Compound; Space group; Functional; Remark; Alloy formation enthalpy from the Fm3̄m parent compounds K₂SeBr₆ and Rb₂SeBr₆ [meV per atom]
KRb₃Se₂Br₁₂; P4̄m2, tetragonal; PBEsol+D3(BJ); doubtful: it includes the strain energy of another functional's geometry; 0.078